β-Ga2O3, Pb_Ga, charge 0, spin 1/2, on the Ga site with 6 O at a mean 2.00 Å, about Cs symmetry, nucleus: Pb with 6 O at 2.19 to 2.35 Å, part of the defect and with the most spin
functional: PBEsol on HSE06 geometries
remark: this charge is never the stable one; the isotropic part lacks core polarization
²⁰⁷Pb isotropic hyperfine constant A_iso: 32153 MHz
b for ²⁰⁷Pb (A∥ = a + 2b): -5.21 MHz